Task: estimate the EAM (force field) result for Co3NiPd (R3m, No. 160).
Answer: bulk modulus 170 GPa